Computed values

H-terminated Ge(111) with one H per top-layer Ge atom, etch step (*Ge)SiCl3 + Cl(g) → *Ge• + SiCl4(g) (Cl• breaking the last Si-Ge back bond, from the Si side), 1.25 nm² cell; r2SCAN+rVV10 (remark: not checked against measurements; the gas has taken charge in one state, which semilocal DFT tends to put too low; without the halogen atom's spin-orbit coupling); initial-state adsorption energy E_ads (negative values indicate binding) -0.45 eV
clean InSb(110), reaction GaCl3(g) → GaCl2* + Cl* (dissociative adsorption; GaCl2 goes to the Sb atom and Cl to the In atom) at two bonded surface atoms (bare In and bare Sb), 1.80 nm² cell; HSE06-D3(BJ)//r2SCAN+rVV10 (remark: not checked against measurements); binding energy before reaction (negative if bound) -2.26 eV; reaction energy ΔE, separated reactants → product -1.86 eV
clean (11-20) face of InN, reaction GeH4(g) → GeH3* + H* (dissociative adsorption; GeH3 goes to the N atom and H to the In atom) at two bonded surface atoms (bare In and bare N), 1.40 nm² cell; RPBE//r2SCAN+rVV10 (remark: not checked against measurements); binding energy before reaction (negative if bound) 0.14 eV; reaction energy ΔE, separated reactants → product -0.63 eV
hydroxylated α-Al2O3(0001) surface (15.3 bridging OH nm⁻²), reaction O-AlMeCl* + O3 → O-AlCl(CH2-OOOH)* (oxidant's insertion; following O-H* + AlMe2Cl → O-AlMeCl* + CH4; the grafted Al is bonded to one O and two OH of the surface), 1.37 nm² cell; HSE06-D3(BJ)//r2SCAN+rVV10 (remark: not checked against measurements); binding energy before reaction (negative if bound) -0.11 eV; reaction energy ΔE, separated reactants → product -2.32 eV
GaN(10-10), with one F on each top Ga and one H on each top N, etch step *GaF + *NH + HF(g) → *GaF-F + *NH-H (HF splitting its H-F bond over GaF and NH), 0.99 nm² cell; HSE06-D3(BJ)//r2SCAN+rVV10 (remark: not checked against measurements); binding energy of the reactant to the surface (negative if bound) -0.54 eV; ΔE (separated reactants → product) 0.93 eV
hydroxylated (101) surface of α-cristobalite SiO2, 4.9 OH nm⁻², all single silanols, reaction O-Zr(NEtMe)3* + O3 → O-Zr(NEtMe)2(NMeCHMe-OOOH)* (oxidant's insertion; following O-H* + Zr(NEtMe)4 → O-Zr(NEtMe)3* + HNEtMe; the grafted Zr is bonded to one O and one OH of the surface), 1.63 nm² cell; r2SCAN+rVV10 (remark: not checked against measurements; an electron probably moves on adsorption; its electronic state is in doubt; the surface has already gained unpaired spins); binding energy before reaction (negative if bound) -1.84 eV
hydroxylated hexagonal La2O3(0001), with 10.0 OH per nm², reaction O-H* + Zr(NEtMe)4 → O-Zr(NEtMe)3* + HNEtMe (first ligand exchange), 1.20 nm² cell; rev-vdW-DF2//r2SCAN+rVV10 (remark: not checked against measurements); binding energy before reaction (negative if bound) -1.54 eV; overall reaction energy, from separated reactants to separated products -2.03 eV; reaction energy at the most stable site found, from separated reactants to separated products -2.20 eV; energy of the adsorbed products relative to the separated reactants, before desorption -1.76 eV
AlN(11-20) (clean surface), reaction Zn(C2H5)2(g) → ZnC2H5* + C2H5* (dissociative adsorption; ZnC2H5 goes to the N atom and C2H5 to the Al atom) at two bonded surface atoms (bare Al and bare N), 1.07 nm² cell; HSE06-D3(BJ)//r2SCAN+rVV10 (remark: not checked against measurements); initial-state adsorption energy ΔE_ads (negative if energetically favourable) -2.47 eV
β-Si3N4(0001) with a mixed termination of 6.0 NH and 6.0 Cl per nm², etch step (*N)2(*NH)SiCl + H2O(g) → (*N)(*NH)SiCl(OH) + *NH (H2O breaking the Si-N back bond (to *N)), 1.50 nm² cell; rev-vdW-DF2//r2SCAN+rVV10 (remark: not checked against measurements); binding energy of the reactant to the surface (negative if bound) -0.15 eV; ΔE (separated reactants → product) 0.51 eV; reaction energy from separated reactants to product at the most favorable site found 0.39 eV
Si(100)-(2×1), with one H on each dimer atom, reaction Si-H* + WCl5 → Si-WCl4* + HCl (ligand exchange on a hydrogen-ended surface), 1.18 nm² cell; HSE06-D3(BJ)//r2SCAN+rVV10 with a ωB97M-V cluster correction (remark: not checked against measurements); initial-state adsorption energy ΔE_ads (negative if energetically favourable) -0.96 eV; energy of the separated products relative to the separated reactants -0.43 eV; reaction energy ΔEr before product desorption, referenced to the separated reactants -0.41 eV; desorption energy E_des of the gaseous product -0.02 eV
(2×1)-reconstructed Si0.5Ge0.5(100) surface with each dimer atom terminated by one hydrogen atom, etch step (*Si)Si(OH)3 + H2O(g) → *SiH + Si(OH)4(g) (H2O breaking the last Si-Si back bond; once the site has reacted with 2 H2O), at the Si that starts bonded to O at 1.63, O at 1.64, O at 1.64 and Si at 2.35 Å, whose 2.35 Å bond breaks, 1.22 nm² cell; HSE06-D3(BJ)//r2SCAN+rVV10 with a CCSD(T) cluster correction (remark: not checked against measurements; one random arrangement of the alloy); binding energy of the reactant to the surface (negative if bound) -0.38 eV
hydroxylated monoclinic-phase HfO2(-111) slab with 2.3 on-top OH, 2.3 bridging OH and 2.3 H2O per nm², reaction O-H* + SiH(NMe2)3 → O-SiH(NMe2)2* + HNMe2 (first ligand exchange), 1.31 nm² cell; r2SCAN+rVV10 (remark: not checked against measurements); binding energy before reaction (negative if bound) -0.91 eV; overall reaction energy, from separated reactants to separated products -1.01 eV; reaction energy at the most stable site found, from separated reactants to separated products -1.42 eV; energy of the adsorbed products relative to the separated reactants, before desorption -1.59 eV; E_des of the gaseous product 0.58 eV
fluorinated wurtzite ZnO(10-10), with 11.9 F per nm², ligand transfer F* + BCl3 → Cl* + BFCl2, which hands Cl to a top Zn atom (originally bonded to 4 F and 1 O; already with 1 Cl in place of as many F), 1.34 nm² cell; RPBE//r2SCAN+rVV10 (remark: not checked against measurements; the surface is metastable, as it has a lower form); initial-state adsorption energy E_ads (negative values indicate binding) 0.96 eV; net reaction energy including product desorption, relative to the separated reactants -0.84 eV; ΔE from separated reactants to adsorbed products, prior to desorption -0.42 eV; desorption energy (E_des) of the gas-phase product -0.41 eV
clean (100) surface of MgO, ligand transfer O* + GeF4 → O-GeF3* + F*, which hands F to a top Mg atom (originally bonded to 5 O), 1.41 nm² cell; r2SCAN+rVV10 (remark: not checked against measurements); initial-state adsorption energy E_ads (negative values indicate binding) -2.47 eV; ΔE_rxn (separated reactants → product) -0.21 eV
4H-SiC(0001), with one H on each top Si atom, reaction Si-H* + WF6 → Si-WF5* + HF (ligand exchange on a hydrogen-ended surface), 0.98 nm² cell; r2SCAN+rVV10 (remark: not checked against measurements; on the hexagonally stacked one of this polytype's two terraces); initial-state adsorption energy ΔE_ads (negative if energetically favourable) -0.22 eV; energy of the separated products relative to the separated reactants 2.28 eV; reaction energy ΔEr before product desorption, referenced to the separated reactants 2.31 eV; desorption energy E_des of the gaseous product -0.03 eV
(100) facet of LiF, ligand transfer F* + B(NMe2)3 → NMe2* + BF(NMe2)2, which hands NMe2 to a top Li atom (originally bonded to 5 F), 1.18 nm² cell; ωB97M-V//r2SCAN+rVV10 (remark: not checked against measurements); initial-state adsorption energy E_ads (negative values indicate binding) -0.54 eV; ΔE_rxn (separated reactants → separated products, lowest-energy surface configuration found) 2.26 eV
anatase TiO2(101) without adsorbates, reaction AlMe3 → AlMe2* + Me* (dissociative adsorption), 1.16 nm² cell; RPBE//r2SCAN+rVV10 (remark: not checked against measurements); initial-state adsorption energy ΔE_ads (negative if energetically favourable) -0.39 eV; product energy relative to the isolated reactants -0.38 eV; reaction energy from the separated reactants to the product, at the best site found -0.34 eV
bare InP(110), etch step *InF + HF(g) → *InF-F + H (on 1 P), where F is shared with In (HF splitting its H-F bond; once the site has reacted with 1 HF), 1.47 nm² cell; HSE06-D3(BJ)//r2SCAN+rVV10 (remark: not checked against measurements); initial-state adsorption energy E_ads (negative values indicate binding) -1.06 eV; ΔE_rxn (separated reactants → product) -0.55 eV
hydroxylated bixbyite In2O3(111), with 3.4 bridging OH per nm², reaction OH* + EtOH → OEt* + H2O (surface group's replacement), 1.78 nm² cell; HSE06-D3(BJ)//r2SCAN+rVV10 (remark: not checked against measurements); binding energy before reaction (negative if bound) -1.26 eV; overall reaction energy, from separated reactants to separated products -0.19 eV; energy of the adsorbed products relative to the separated reactants, before desorption -0.96 eV; E_des of the gaseous product 0.77 eV